Pd7K2Sb2 [P321] by r2SCAN+rVV10 → volume per atom 26.0 Å3/atom
Sn3CuNb5 [P6_3/mcm] by BEEF-vdW → volume per atom 18.7 Å3/atom
DyScGa6 [Fm-3m] by BEEF-vdW (remark: 4f moments left out) → magnetic moment 0.00 Bohr magnetons per atom
Tl2Pb5Bi2Te10 [R-3m] by r2SCAN → theoretical electronic band gap 0.00 eV
HgSr2Br6 [R-3] by r2SCAN → electron effective mass m* 1.02 mₑ
AgLi3Te2 [Pn-3m] by r2SCAN → volume per atom 23.6 Å3/atom
RbSr4Ge5 [Cmcm], (010) surface by PBE → γ_surf 0.06 J/m2
Pt3In/Re/Os(0001) slab strained by +1.3% and held at 250 °C by RPBE → minimum exchange energy with the second layer 1.34 eV, adsorption energy (ΔE_ads) for CO -0.745 eV
L10 CuAu [P4/mmm] by PBE → density ρ 14.42 g/cc, decomposition energy ΔE_d (compound minus competing phases) -20 meV/atom, cohesive energy per atom 3.34 eV atom⁻¹, Fermi-level density of states 0.30 per eV per atom [experimental value: CuAu (tetra-auricupride, P4/mmm): density 15.03 g/cm³]
ZnPt2Cs [P6_3/mmc] by PBE → density ρ 8.47 g/cc, decomposition energy ΔE_d (compound minus competing phases) 6 meV/atom, cohesive energy per atom 3.53 eV atom⁻¹, Fermi-level density of states 0.73 per eV per atom
CuScSe2 [C2/m] by r2SCAN → volume per atom 20.8 Å3/atom
Bi3Ni2Er3 [Imm2] by PBEsol → volume per atom 23.5 Å3/atom
GaAs, doped with 10^18.5 cm⁻³ Be, grown at 900 °C with anion share 0.5 by VASP (PBEsol with hybrid band edges) (remark: in holes, at the solubility limit) → log₁₀ of the upper limit on doping in cm⁻³ 20.10
Ge-doped GaAs (1×10¹³ cm⁻³) under +0.45% strain by VASP (PBEsol) → binding energy 22.3 meV, root mean square (RMS) radius 4.24 nm, T_freeze-out 31.1 K
NiZnF6 [P2_1/c] by r2SCAN+rVV10 → heat of formation -2.08 eV atom⁻¹
LaThNi2Cu2 [Imm2] by r2SCAN → volume per atom 19.3 Å3/atom
Al4Ni7Nb4 [P-43m] by r2SCAN → volume per atom 13.7 Å3/atom
GaP–GaAs mixed crystal with 8% GaAs and Be impurities at a density of 10^19.9 cm⁻³ (growth conditions: 1000 °C, anion share 0.65) by VASP (PBEsol with hybrid band edges) → log₁₀ of the hole density in cm⁻³ 19.55, log10 concentration at the solubility limit (at./cm³) 19.47, supersaturation Δμ 0.122 eV
Sc2CI2 [R-3m] by optB86b-vdW → heat of formation -1.00 eV atom⁻¹
Sc2Ra2O5 [Ima2] by r2SCAN → volume per atom 17.0 Å3/atom
Li-doped Cu2O (10^15.1 cm⁻³) grown at 630 °C with an anion share of 1 by our DFT code (r2SCAN) → log₁₀(compensating charge density/cm⁻³) 14.02
AlPt2Sr2 [Immm] by PBE → volume per atom 24.3 Å3/atom
Hf3P2 [Pnma], (100) face by r2SCAN → γ_surf 1.83 J/m2
YZrF7 [P42nm] by r2SCAN → magnetic moment 0.00 Bohr magnetons per atom